Calculations on a surface Si atom (bonded to H and 3 Si; 0.8 Å below the adsorbate-free surface's top heavy atom) beside reacted Br2 (split into 2 × Br (on Si)) on fully H-covered Si(111) (one terminal H per top Si) (coverage = 0.87/nm2) with r2SCAN ΔSCF on r2SCAN+rVV10 geometries (remark: its lab check passed, but had no case like this; other products may be lower) yield a Si 2p3/2 BE (vs. E_vac of the adsorbate-free surface, one-point calibration to experiment) of 103.98 eV, a Si 2p3/2 CLS relative to the substrate component of -0.01 eV, an initial-state contribution to the Si 2p3/2 core-level shift relative to the substrate peak of -0.19 eV and a screening component of the substrate-referenced silicon 2p3/2 binding-energy shift of 0.18 eV.
Calculations on a surface Si atom (bonded to 3 N, and to N of the adsorbate; 0.2 Å below the adsorbate-free surface's top heavy atom; one of 3 alike) beside intact adsorbed Hf(NEtMe)4 on pristine β-Si3N4(0001) (coverage = 0.67/nm2) with PBEsol ΔSCF on r2SCAN+rVV10 geometries (remark: its lab check passed, but had no case like this; the surface is metastable, as it has a lower form; partly dissociated, with a bond stretched by over 18%) yield a Si 2p3/2 BE (vs. E_vac of the adsorbate-free surface, one-point calibration to experiment) of 106.97 eV and a Si 2p3/2 CLS relative to the substrate component of 0.25 eV.
With PBEsol ΔSCF on r2SCAN+rVV10 geometries, we obtain for a Si atom (in C3H9O2Si; bonded to 2 O and C, and to O of the surface) of the adsorbed product of the step O-H* + SiMe(OMe)3 → O-SiMe(OMe)2* + MeOH on α-cristobalite SiO2(101) with 4.9 single silanols per nm² (coverage 0.61 per nm²) (remark: its lab check passed, but had no case like this; the product may have lower forms) a Si 2p3/2 BE (vs. E_vac of the adsorbate-free surface, one-point calibration to experiment) of 108.00 eV and a Si 2p3/2 CLS relative to the substrate component of -0.40 eV.
Calculations on a surface Si atom (bonded to 2 Si and Ge, and to Cl and Ti of the adsorbate; 0.7 Å below the adsorbate-free surface's top heavy atom) beside reacted TiCl4 (split into Cl3Ti (on Ge and Si) and Cl (on Si)) on clean Si0.5Ge0.5(100)-p(2×2) with buckled dimers (coverage = 0.82/nm2) with r2SCAN ΔSCF on r2SCAN+rVV10 geometries (remark: its lab check passed, but had no case like this; one random arrangement of the alloy; other products may be lower) yield a Si 2p3/2 BE (vs. E_vac of the adsorbate-free surface, one-point calibration to experiment) of 105.02 eV, a Si 2p3/2 CLS relative to the substrate component of 0.81 eV, an initial-state contribution to the Si 2p3/2 core-level shift relative to the substrate peak of 0.68 eV and a screening component of the substrate-referenced silicon 2p3/2 binding-energy shift of 0.13 eV.
With PBEsol ΔSCF on r2SCAN+rVV10 geometries, we obtain for a Si atom (bonded to 3 H and Si) of intact adsorbed Si2H6 on bare m-HfO2(001) surface (coverage = 0.95/nm2) (remark: its lab check passed, but had no case like this; the surface is metastable, as it has a lower form; at best metastable, as a reacted form is lower; a bond of the surface opens) a Si 2p3/2 BE (vs. E_vac of the adsorbate-free surface, one-point calibration to experiment) of 106.15 eV.
With r2SCAN ΔSCF on r2SCAN+rVV10 geometries, we obtain for a Si atom (bonded to 2 H and 2 Cl, and to O of the surface) of intact adsorbed SiH2Cl2 on OH/H2O-terminated AlN(0001) (3:1, one adsorbate on each top Al atom) (coverage = 1.00/nm2) (remark: its lab check passed, but had no case like this; the slab has an unscreened polarization field; the surface is metastable, as it has a lower form; the slab's own field lowers the top's lines by roughly 0.55 eV against the substrate's; at best metastable, as a reacted form is lower; a bond of the surface opens) a Si 2p3/2 BE (vs. E_vac of the adsorbate-free surface, one-point calibration to experiment) of 106.38 eV.
With RPBE ΔSCF on r2SCAN+rVV10 geometries, we obtain for a Si atom (bonded to 3 Cl, and to Cu of the surface) of intact adsorbed SiCl3 on bare Cu(111) (coverage 1.14 per nm²) (remark: its lab check passed, but had no case like this) a Si 2p3/2 BE (vs. EF, one-point calibration to experiment) of 101.47 eV.
With r2SCAN ΔSCF on r2SCAN+rVV10 geometries, we obtain for a surface Si atom (bonded to 2 Si and 4 Ti, and to Ru of the adsorbate; level with the adsorbate-free surface's top heavy atom) beside intact adsorbed RuCp2 on bare (001) surface of C54-TiSi2 (coverage = 0.64/nm2) (remark: its lab check passed, but had no case like this; the thin slab distorts; the surface is metastable, as it has a lower form; partly dissociated, with a bond stretched by over 18%; a bond of the surface opens) a Si 2p3/2 BE (vs. EF, one-point calibration to experiment) of 99.01 eV, a Si 2p3/2 CLS relative to the substrate component of 0.03 eV, an initial-state contribution to the Si 2p3/2 core-level shift relative to the substrate peak of 0.00 eV and a screening component of the substrate-referenced silicon 2p3/2 binding-energy shift of 0.03 eV.